Computed values

amorphous SiO2 surface carrying 4.1 × 10¹⁴ OH/cm², band of the bend of OH bonded to Si (mixed with the Si-O stretch of OH bonded to Si; motion of the slab's own bonds; the 3rd highest in wavenumber of 3 such; 2 modes per cell) at the reacting site before the step O-H* + SiMe3(OMe) → O-SiMe2(OMe)* + CH4, 1.5 nm² cell by r2SCAN+rVV10 (remark: such values missed their lab check in r2SCAN+rVV10; one small patch, and a learned potential made the glass) → harmonic wavenumber (intensity-weighted mean) 863 cm-1